Computed values

When Hf$_{3}$PtSe$_{8}$ (P1) (-3% biaxial strain in the (001) plane) is calculated with rev-vdW-DF2, the strain energy per atom is 12.47 meV/atom and the mean in-plane stress (negative in compression) is -2.892 GPa. When CdGeNSr$_{2}$ (P2$_{1}$/m) (-2% biaxial strain in the (001) plane) is calculated with GGA-PBEsol (remark: doubtful), the strain energy per atom is 6.166 meV/atom. When C$_{5}$H$_{8}$F$_{4}$N$_{2}$O (C2/c) (+1.5% biaxial strain in the (001) plane) is calculated with r2SCAN+rVV10, the strain energy per atom is 0.319 meV/atom and the mean in-plane stress (negative in compression) is 0.332 GPa. When hexagonal close-packed Al (+5.4% shear strain between [0001] and [11-20]) is calculated with LAK (remark: doubtful: the k-mesh, or the interpolation on it, may be too coarse), the strain energy per atom is 4.984 meV/atom and the shear stress is 1.070 GPa. When Zr3Au2In (P4/mmm) (+2% uniaxial strain along [001]) is calculated with MS2 (remark: doubtful), the strain energy per atom is 2.982 meV/atom. We ran SevenNet-l3i5 (machine-learned potential) on Ga$_{2}$Na$_{2}$SeTe$_{3}$ (Fmm2) (+2.4% biaxial strain in the (010) plane, other dimensions held) and found that its strain energy per atom is 5.459 meV/atom and its mean in-plane stress (negative in compression) is 1.215 GPa. We ran EAM (force field) on Ta$_{7}$W (Cmmm) (-2% uniaxial strain along [100]) and found that its strain energy per atom is 3.283 meV/atom and its axial stress under uniaxial loading (tensile positive) is -2.903 GPa. When AlAs$_{3}$Ga$_{2}$ (I-4m2) (+2.4% biaxial strain in the (001) plane, other dimensions held) is calculated with PET-OMat-S (machine-learned potential), the strain energy per atom is 11.73 meV/atom and the mean in-plane stress (negative in compression) is 3.099 GPa. We ran r2SCAN+D3(BJ) on 1T-S$_{2}$Ti (P-3m1) (-2% uniaxial strain along [0001]) and found that its strain energy per atom is 1.600 meV/atom and its axial stress under uniaxial loading (tensile positive) is -1.030 GPa. When AgPdTi$_{8}$Zn$_{2}$ (I4/mmm) (+1% uniaxial strain along [001], other dimensions held) is calculated with PET-MAD-S 1.6 (machine-learned potential) (remark: doubtful: it relaxed to a cell whose proportions differ from the given one's by over 8%), the strain energy per atom is 0.712 meV/atom and the axial stress under uniaxial loading (tensile positive) is 1.300 GPa. When Cu$_{2}$HgS$_{2}$SeSiTe (Cm) (+3% uniaxial strain along [001]) is calculated with r2SCAN meta-GGA, the strain energy per atom is 3.872 meV/atom and the axial stress under uniaxial loading (tensile positive) is 1.881 GPa. When TiWCo9Cu (R3m) (+1.5% uniaxial strain along [1-100]) is calculated with PET-OMat-S (machine-learned potential), the strain energy per atom is 1.883 meV/atom and the axial stress under uniaxial loading (tensile positive) is 3.454 GPa. When Au$_{2}$LaPt (C2/c) (+0.8% uniaxial strain along [100]) is calculated with MACE-MPA-0 (machine-learned potential), the strain energy per atom is 0.283 meV/atom and the axial stress under uniaxial loading (tensile positive) is 0.500 GPa. When AgAuCl$_{4}$ (C2/m) (+3% uniaxial strain along [001]) is calculated with PET-OMAD-S+D3(BJ) (machine-learned potential), the strain energy per atom is 2.245 meV/atom and the axial stress under uniaxial loading (tensile positive) is 0.980 GPa. When wurtzite InAs (P63mc) (+3% uniaxial strain along [0001]) is calculated with PET-MAD-S 1.6 (machine-learned potential), the strain energy per atom is 7.657 meV/atom and the axial stress under uniaxial loading (tensile positive) is 2.876 GPa. We ran SevenNet-l3i5 (machine-learned potential) on Co$_{4}$PtTi (F-43m) (-1% biaxial strain in the (111) plane) and found that its strain energy per atom is -2.481 meV/atom and its mean in-plane stress (negative in compression) is -1.989 GPa.